{"formula": "low-cristobalite SiO2 (101) facet terminated by single silanols at 4.9/nm²", "case": "C atom (in C10H10O3Y; bonded to H, 2 C and Y; C-C 1.40 Å, C-Y 2.64 Å) of the adsorbed product of the step O-Y(C5H5)2* + O3 → O-Y(C5H5)(C5H5O3)* (earlier: YCp3 binds at O-H and loses Cp as CpH), surface concentration Γ = 0.61 nm⁻²", "xc": "r²SCAN on r²SCAN+rVV10 geometries", "remark": "the product may have lower forms", "Bader charge of C (ground state) [e]": -0.20, "Bader charge of C (with the core hole, counting its charge) [e]": -1.24, "adsorbate's gain of Bader electrons with the core hole (which overstates the charge transfer)": 0.09}
{"formula": "Ru(0001) slab with H adatoms in threefold fcc sites at full monolayer coverage", "case": "C atom (in C16H41HfN4, which has no bond to the surface; bonded to 2 H, N and C; C-N 1.46 Å, C-C 1.53 Å; one of 5 alike) of reacted Hf(NEt2)4 (turned into C16H41HfN4 (with H from the slab, with no bond to the surface)), surface concentration Γ = 0.63 nm⁻²", "xc": "r²SCAN on r²SCAN+rVV10 geometries", "remark": "other products may be lower", "Bader charge of C (ground state) [e]": 0.41, "range of the initial-state C 1s shifts over the like atoms (highest less lowest) [eV]": 0.69}
{"formula": "adsorbate-free β-Si3N4(0001)", "case": "C atom (in C8H12Pt; bonded to 3 C) of reacted Pt(MeCp)Me3 (split into C9H15Pt (on N and Si) and H (on N)), surface concentration Γ = 0.67 nm⁻²", "xc": "r²SCAN on r²SCAN+rVV10 geometries", "remark": "the surface is metastable, as it has a lower form; other products may be lower", "Bader charge of C (ground state) [e]": -0.03}
{"formula": "amorphous Al2O3 surface at a coverage of 7.2 OH per nm²", "case": "C atom (bonded to O and 2 C; one of 2 alike) of intact adsorbed 2,2,6,6-tetramethyl-3,5-heptanedione (enol), surface concentration Γ = 0.45 nm⁻²", "xc": "r²SCAN on r²SCAN+rVV10 geometries", "remark": "one small patch, and a learned potential made the glass; the surface is metastable, as it has a lower form", "Bader charge of C (ground state) [e]": 0.59, "range of the initial-state C 1s shifts over the like atoms (highest less lowest) [eV]": 0.10}
{"formula": "F-terminated Si(100)-(2×1) (one F per dimer atom)", "case": "C atom (in C6H15O3Si; bonded to 2 H, O and C; one of 3 alike) of reacted Si(OEt)4 (split into C6H15FO3Si (with F from the slab, with no bond to the surface) and C2H5O (on Si)), surface concentration Γ = 0.85 nm⁻²", "xc": "r²SCAN on r²SCAN+rVV10 geometries", "remark": "other products may be lower", "Bader charge of C (ground state) [e]": 0.52, "Bader charge of C (with the core hole, counting its charge) [e]": -0.55, "adsorbate's gain of Bader electrons with the core hole (which overstates the charge transfer)": 0.09, "range of the initial-state C 1s shifts over the like atoms (highest less lowest) [eV]": 0.13}
{"formula": "m-hafnium oxide", "case": "pair made of a C atom occupying an O lattice site and a Sc atom occupying a Hf lattice site (C_{O}–Sc_{Hf}), charge +3, on the O site with 3 Hf at 2.04 to 2.14 Å, atom: C with 2 O at 1.33 to 1.36 Å, 2 Hf at 2.34 to 2.62 Å and 1 Sc at 2.39 Å, part of the defect", "xc": "r2SCAN", "Bader charge of C (ground state) [e]": 1.02}
{"formula": "NH/TiN(111) (1 ML, bulk-continuation N sites)", "case": "C atom (in C4H12NSi; bonded to 2 H, N and C; one of 2 alike) of the adsorbed product of the step N-H* + SiH2(NEt2)2 → N-SiH2(NEt2)* + HNEt2, surface concentration Γ = 1.08 nm⁻²", "xc": "r²SCAN on r²SCAN+rVV10 geometries", "remark": "an idealized termination; the product may have lower forms", "Bader charge of C (ground state) [e]": 0.39}
{"formula": "amorphous InGaZnO4 surface at a coverage of 6.9 OH per nm²", "case": "C atom (bonded to 2 H, N and C; C-N 1.45 Å, C-C 1.53 Å; one of 2 alike) of intact adsorbed SiH2(NEt2)2, surface concentration Γ = 0.43 nm⁻²", "xc": "r²SCAN on r²SCAN+rVV10 geometries", "remark": "one small patch, and a learned potential made the glass; the surface is metastable, as it has a lower form; at best metastable, as a reacted form is lower; a bond of the surface opens", "Bader charge of C (ground state) [e]": 0.42, "Bader charge of C (with the core hole, counting its charge) [e]": -0.73, "adsorbate's gain of Bader electrons with the core hole (which overstates the charge transfer)": 0.10}
{"formula": "clean (111) surface of silver", "case": "C atom (in C2H5Zn; bonded to 3 H and C) of the adsorbed product of the step ZnEt2 → ZnEt* + Et*, surface concentration Γ = 0.87 nm⁻²", "xc": "r²SCAN on r²SCAN+rVV10 geometries", "remark": "the product may have lower forms", "Bader charge of C (ground state) [e]": -0.01}
{"formula": "clean (110) surface of tungsten", "case": "C atom (bonded to H, 2 C and Zr, and to W of the surface; one of 2 alike) of intact adsorbed ZrCp(NMe2)3, surface concentration Γ = 0.88 nm⁻²", "xc": "r²SCAN on r²SCAN+rVV10 geometries", "remark": "partly dissociated, with a bond stretched by over 18%", "Bader charge of C (ground state) [e]": -0.42, "Bader charge of C (with the core hole, counting its charge) [e]": -1.16, "adsorbate's gain of Bader electrons with the core hole (which overstates the charge transfer)": 0.85, "range of the initial-state C 1s shifts over the like atoms (highest less lowest) [eV]": 0.12}
{"formula": "SiC", "sg": "P63mc", "case": "wurtzite structure", "xc": "r2SCAN", "Bader charge of C (on the site beside 4 Si) [e]": -2.77, "Bader charge of Si (on the site beside 4 C) [e]": 2.77}
{"formula": "bare Cu(110)", "case": "C atom (in C2H5Zn; bonded to 3 H and C) of the adsorbed product of the step ZnEt2 → ZnEt* + Et*, coverage 0.93 per nm²", "xc": "r²SCAN on r²SCAN+rVV10 geometries", "remark": "the product may have lower forms", "Bader charge of C (ground state) [e]": 0.06, "Bader charge of C (with the core hole, counting its charge) [e]": -1.09, "adsorbate's gain of Bader electrons with the core hole (which overstates the charge transfer)": 0.54}
{"formula": "hydroxylated (111)-oriented slab of bixbyite In2O3 with 3.4 bridged OH groups per nm²", "case": "C atom (in C2H3O2; bonded to 2 O and C) of reacted acetic acid (split into C2H3O2 (on In) and H (on O)), surface concentration Γ = 0.56 nm⁻²", "xc": "r²SCAN on r²SCAN+rVV10 geometries", "remark": "other products may be lower; less sure, as electrons probably drifted into a level that the hole pulls down", "Bader charge of C (with the core hole, counting its charge) [e]": 0.46, "adsorbate's gain of Bader electrons with the core hole (which overstates the charge transfer)": 0.31}
{"formula": "pristine monoclinic ZrO2(001)", "case": "C atom (in C5H7O2; bonded to O and 2 C; one of 2 alike) of reacted acetylacetone (enol) (split into C5H7O2 (on Zr) and H (on O)), surface concentration Γ = 0.93 nm⁻²", "xc": "r²SCAN on r²SCAN+rVV10 geometries", "remark": "the surface is metastable, as it has a lower form; other products may be lower", "Bader charge of C (ground state) [e]": 0.77, "range of the initial-state C 1s shifts over the like atoms (highest less lowest) [eV]": 0.06}
{"formula": "clean C54-TiSi2(001)", "case": "C atom (bonded to 3 H and N; C-N 1.45 Å; one of 4 alike) of intact adsorbed Sn(NMe2)4, surface concentration Γ = 0.64 nm⁻²", "xc": "r²SCAN on r²SCAN+rVV10 geometries", "remark": "the thin slab distorts; the surface is metastable, as it has a lower form; partly dissociated, with a bond stretched by over 18%; at best metastable, as a reacted form is lower", "Bader charge of C (ground state) [e]": 0.45, "range of the initial-state C 1s shifts over the like atoms (highest less lowest) [eV]": 0.06}
{"formula": "clean (111) surface of platinum", "case": "C atom (in CH3In; bonded to 3 H and In) of reacted InMe3 (split into CH3In (on Pt) and 2 × CH3 (on Pt)), surface concentration Γ = 0.94 nm⁻²", "xc": "r²SCAN on r²SCAN+rVV10 geometries", "remark": "other products may be lower", "Bader charge of C (ground state) [e]": -0.36}